First-principles data

harmonic transition-state theory on rev-vdW-DF2 predicts that CH3OH* → CH2OH* + H* on Ru(10-15) with 1.2 chd per nm² (1.69 nm² cell, chd: 1,3-cyclohexadiene) (remark: this method missed its lab check on clean surfaces' barriers; any barrier to entering the layer is left out) has a log10(reaction probability per collision from the gas) at 300 °C, site blocking by the layer ignored of -0.7.